First-principles data

| compound | space group | case | method | remark | result |
|---|---|---|---|---|---|
| Y2RuNi | Fm-3m, No. 225 | (110) surface, film thickness 9.5 Å | r2SCAN | doubtful | D(E) averaged from about 0.2 eV below to about 0.2 eV above E_F 0.768 states/eV per atom |
| InGaAs2 | I-42d | (110) surface, 12.5 Å film | HSE06 | - | average nearest-neighbor distance 2.496 Å; slab thickness between the outermost nuclei 11.13 Å; shortest interatomic contact 2.424 Å |
| TlCuBiCl6 | C2 | (100) surface, 10.4 Å film | HSE06 | - | magnetic moment per atom 0.11 μB/atom |
| Cs2Ca2PAs | P4mm | Ag substituting for Ca, 1 in 8 | PBEsol | - | total spin magnetic moment of the cell 0.985 Bohr magnetons; largest on-site spin moment 0.113 Bohr magnetons |
| MgCdHg3S5 | R3m, No. 160 | - | r²SCAN+D3(BJ) | - | atomic volume 24.8 A^3/atom |
| TiWNi2Si2 | P21/m | Al substituting for Ni (site 2 of 2), 1 in 8 | PBEsol | - | energy of substitution 1.13 eV |
| NiCu2Al4 | I4/mmm, No. 139 | - | optB88-vdW | - | D(E) averaged from about 0.4 eV below to about 0.4 eV above E_F 0.251 states/eV per atom |
| HgZn5Se3Te3 | Cm, No. 8 | neutral antisite Se on the Te sublattice (site 2 of 3), supercell size: 36 atoms | DD-RSH-CAM | - | calculated largest energy gap near the Fermi level 1.762 eV; calculated gap between the highest occupied and lowest unoccupied levels 1.762 eV |
| CoPdNi5 | R3m, No. 160 | (11-20) surface, film thickness 6.3 Å | PBEsol | - | magnetic moment per atom 0.81 μB/atom |
| stannite Cu2HgSnTe4 | - | I substituting for Te, 1/16 substitution | r²SCAN+D3(BJ) | - | energy of substitution 0.18 eV |
| FeGa3 | P4_2/mnm, No. 136 | Hg substituting for Ga (3-fold site), 1/24 substitution | LDA | doubtful: it includes the strain energy of another functional's geometry | energy of substitution 1.27 eV |
| Pt4Pd5In4 | P-1 | Al substituting for In, 1 in 8 | r2SCAN | - | D(E) averaged from about 0.4 eV below to about 0.4 eV above E_F 0.396 states/eV per atom |
| Ba3SrNb2O9 | P-3m1, No. 164 | - | HSE06 | - | calculated largest energy gap near the Fermi level 4.455 eV; calculated gap between the highest occupied and lowest unoccupied levels 4.455 eV |
| MnRuFeAl | R3m, No. 160 | neutral antisite Ru on the Mn sublattice, supercell size: 32 atoms | PBEsol | - | average outward relaxation of the first-neighbor shell around the defect 0.024 Å; maximum host-atom displacement 0.028 Å |
| LiLa2FeO6 | R-3, No. 148 | Au substituting for Li, 1/4 substitution | r²SCAN+rVV10 | not the ground state | calculated largest energy gap near the Fermi level 0.539 eV; calculated gap between the highest occupied and lowest unoccupied levels 0.000 eV |
| Na3Ca2TaO6 | Fddd, No. 70 | S substituting for O (site 1 of 2), 1/12 substitution | r²SCAN+rVV10 | - | energy of substitution 3.31 eV |